Computed values

Compound & Space group & System & Functional & Remark & Change in relaxed work of separation per Sn atom (bulk-to-surface segregation energy, negative if embrittling) [eV] & Relative shift of the relaxed separation work from the pure-crystal value [%] \\
\hline
copper (Cu) & Fm-3m & (111) cleavage through a layer of substitutional Sn on Cu sites, Sn areal density 18.09 nm⁻², i.e. 1 per 2D primitive cell, uncharged cell, interlayer spacing 2.06 Å at the cut & r2SCAN+rVV10 on r2SCAN geometries & the same calculation in r2SCAN missed its lab check & -0.66 & -51.7 \\